The reaction Zr* + 4 F* + 2 CO(g) → ZrF4(CO)2(g) at the added Zr atom (originally bonded to 6 F) on β-ZrF4(100) with one added ZrF4 unit (1.54 nm² surface cell) was studied in ωB97M-V//r2SCAN+rVV10 (remark: not checked against measurements), where its overall reaction energy per atom removed equals 1.50 eV. The reaction Al* + 3 F* + en(g) → Al vacancy + AlF3(en)(g) (en = ethylenediamine) at a top Al atom (originally bonded to 6 F) on 6-coordinate surface site on α-AlF3(01-12) (1.92 nm² surface cell) was studied in HSE06-D3(BJ)//r2SCAN+rVV10 (remark: not checked against measurements), where its overall reaction energy per atom removed equals 3.21 eV. The reaction Mn* + 2 Cl* + NMe3(g) → Mn vacancy + MnCl2(NMe3)(g) at a top Mn atom (originally bonded to 5 Cl) on MnCl2(10-14) (1.58 nm² surface cell) was studied in rev-vdW-DF2//r2SCAN+rVV10 (remark: not checked against measurements), where its overall reaction energy per atom removed equals 1.23 eV. Within rev-vdW-DF2//r2SCAN+rVV10, the reaction Ga* + 3 F* + 3 HBr(g) → Ga vacancy + GaBr3(g) + 3 HF(g) at a top Ga atom (originally bonded to 5 F) on GaF3(01-12) at its fivefold site (2.01 nm² cell) (remark: r2SCAN+rVV10 missed its lab check on which materials etch) is found to have an overall reaction energy per atom removed of 2.21 eV. The reaction Hf* + 4 F* + Zn(C2H5)2(g) → Hf vacancy + HfF3(C2H5)(g) + ZnF(C2H5)(g) at a top Hf atom (originally bonded to 6 F; already out on the surface, 6.3 Å from its lattice site) on fluorinated (-111) surface of monoclinic HfO2 with 18.3 F atoms per nm² (after surface restructuring, in a cell of 1.31 nm²) was studied in ωB97M-V//r2SCAN+rVV10 (remark: r2SCAN+rVV10 missed its lab check on which materials etch; the surface has many rebuilt forms, and lower ones may exist; the surface is metastable, as it has a lower form), where its overall reaction energy per atom removed equals 3.63 eV. Within RPBE//r2SCAN+rVV10, the reaction Sc* + 3 F* + 2 Hacnac(g) → Sc vacancy + ScF(acnac)2(g) + 2 HF(g) (acnac = 4-iminopent-2-en-2-olate) at a top Sc atom (originally bonded to 5 F) on ScF3(100) at its fivefold site (1.62 nm² cell) (remark: r2SCAN+rVV10 missed its lab check on which materials etch; includes a rearrangement of the surface; the vacancy's form may be peculiar to r2SCAN+rVV10) is found to have an overall reaction energy per atom removed of 4.53 eV. Within HSE06-D3(BJ)//r2SCAN+rVV10, the reaction Zr* + 4 F* + 2 C2H6(g) → Zr vacancy + ZrF2(C2H5)2(g) + 2 HF(g) at a top Zr atom (originally bonded to 6 F) on ZrF4 in the amorphous phase (1.39 nm² surface cell) (remark: r2SCAN+rVV10 missed its lab check on which materials etch; one site of one small amorphous model) is found to have an overall reaction energy per atom removed of 7.52 eV. Within r2SCAN+rVV10, the etch reaction SnF4(s) + 3 C2H6(g) → SnF(C2H5)3(g) + 3 HF(g) of SnF4(s) (I4/mmm) is found to have an overall reaction energy per atom removed of 4.37 eV.